Crystal; Case; Functional; Remark; IE shift vs. bare film (from bulk E_v, avg. of both faces) [eV]
a free-standing (101) film of 5 cation layers cut from tetragonal (P42/nmc) Hf0.5Zr0.5O2; indexed on a 3.6 × 3.6 × 5.2 Å cell, Hf and Zr in alternate planes, with 1 HF taken up on each face per 45 Å² cell; r²SCAN+rVV10; "not checked against measurements; the bare film is only metastable; sensitive to the arrangement of H"; 0.21
free-standing (112) slab of tetragonal (P42/nmc) HfO2 with 8 cation layers; 3 O removed from each face of the 36 Å² slab cell with 2 F added for each one, indexed using cell edges of 3.6, 3.6 and 5.2 Å; one-shot HSE06 on r²SCAN+rVV10 orbitals and geometries; "not checked against measurements; the bare film is only metastable; it may have no barrier to the lower form; only metastable"; 3.82